Computed values

Calculations on a Li substitutional on Hg (Li_Hg) in ordered Cd0.5Hg0.25Zn0.25Te (R3m) (1/4 substitution) with PBEsol yield an energy of substitution of -0.74 eV.
With PBEsol+D3(BJ), we obtain for Ge substituting for As (3-fold site) in Ba2SrIn2As4 (P-1) (1 in 16) (remark: doubtful: it includes the strain energy of another functional's geometry) an energy of substitution of 0.78 eV.